{"compound": "AlCuLuLi", "space_group": "F-43m", "method": "r²SCAN", "reflectance at 450 nm [%]": 43, "reflectance at 550 nm [%]": 46, "reflectance at 633 nm [%]": 48, "reflectance at 650 nm [%]": 49}
{"compound": "BiY8As3Te4", "space_group": "R-3m", "method": "r²SCAN+rVV10", "reflectance at 450 nm [%]": 30, "reflectance at 550 nm [%]": 27, "reflectance at 633 nm [%]": 25, "reflectance at 650 nm [%]": 25}
{"compound": "Ru5Ti3P4", "space_group": "Pm", "method": "r²SCAN", "reflectance at 450 nm [%]": 54, "reflectance at 550 nm [%]": 56, "reflectance at 633 nm [%]": 56, "reflectance at 650 nm [%]": 56}
{"compound": "Zn3Cu2", "space_group": "Fdd2", "method": "r²SCAN", "reflectance at 450 nm [%]": 70, "reflectance at 550 nm [%]": 68, "reflectance at 633 nm [%]": 66, "reflectance at 650 nm [%]": 66}
{"compound": "Ti4Nb4Mo", "space_group": "I4/mmm", "method": "r²SCAN", "reflectance at 450 nm [%]": 54, "reflectance at 550 nm [%]": 55, "reflectance at 633 nm [%]": 59, "reflectance at 650 nm [%]": 60}
{"compound": "Pd2ZrSi2", "space_group": "Cmc2_1", "method": "r²SCAN", "reflectance at 450 nm [%]": 44, "reflectance at 550 nm [%]": 47, "reflectance at 633 nm [%]": 49, "reflectance at 650 nm [%]": 50}
{"compound": "Sn2In6Ba", "space_group": "P4/mmm", "method": "r²SCAN", "reflectance at 450 nm [%]": 73, "reflectance at 550 nm [%]": 76, "reflectance at 633 nm [%]": 76, "reflectance at 650 nm [%]": 75}
{"compound": "Sn8CuY4", "space_group": "Pmm2", "method": "r²SCAN", "reflectance at 450 nm [%]": 53, "reflectance at 550 nm [%]": 54, "reflectance at 633 nm [%]": 56, "reflectance at 650 nm [%]": 56}
{"compound": "GaAuPd2Sc4", "space_group": "R-3m", "method": "r²SCAN", "reflectance at 450 nm [%]": 30, "reflectance at 550 nm [%]": 37, "reflectance at 633 nm [%]": 44, "reflectance at 650 nm [%]": 45}
{"compound": "LaCu4Au8", "space_group": "I4/mmm", "method": "r²SCAN", "reflectance at 450 nm [%]": 50, "reflectance at 550 nm [%]": 59, "reflectance at 633 nm [%]": 68, "reflectance at 650 nm [%]": 70}
{"compound": "Ga2Co2Y", "space_group": "P4/nmm", "method": "r²SCAN", "reflectance at 450 nm [%]": 47, "reflectance at 550 nm [%]": 57, "reflectance at 633 nm [%]": 59, "reflectance at 650 nm [%]": 61}
{"compound": "La5BaSe6", "space_group": "C2/m", "method": "r²SCAN+rVV10", "reflectance at 450 nm [%]": 8, "reflectance at 550 nm [%]": 26, "reflectance at 633 nm [%]": 23, "reflectance at 650 nm [%]": 24}